Calculated properties

r2SCAN+U run on Fe3Si2O8 (P21/c) finished: shear modulus = 68 GPa, Young's modulus = 175 GPa
r2SCAN+rVV10 run on EuSn2Zn2 (P4/nmm, tetragonal) (remark: the magnetic order is undecided) finished: magnetic moment = 0.00 μB per atom
r2SCAN+rVV10 run on monoclinic Ga2S3 (Cc), (110) surface (remark: may be polar) finished: surface energy = 0.68 J/m²
r²SCAN run on GeSc4Te3 (Cmmm, orthorhombic) finished: magnetic moment = 0.00 μB per atom